KIrS2O8 (C2/m) / HSE06 / calculated E_gap 3.7 eV
AgSr2LiSb2 (Pmmn) / r2SCAN / calculated E_gap 0.7 eV
TiPN3 (Cc), no spin / r2SCAN / calculated E_gap 2.4 eV
SiOHF3 (Pc) / r2SCAN+rVV10 / calculated E_gap 8.2 eV